1. Li₃LaP₂ [No. 164], (011̄1) face: r²SCAN surface energy 0.67 J m-2